We ran v2-sregTM on the (010) surface of BaMg5Pt2 (Immm) (12.2 Å film) and found that its density of states within about 0.2 eV of the Fermi level is 0.564 states/eV per atom.